crystal  space group  case  theory  energy relative to the unstrained cell [meV/atom]  mean in-plane stress, positive in tension [GPa]
YBi2O4Cl  P4/mmm  +2.25% biaxial strain in the (110) plane, other dimensions held  LDA  9.999  4.197
NaCl-type gallium nitride  -  under biaxial strain of -3% in the (001) plane  PBE  20.07  -11.67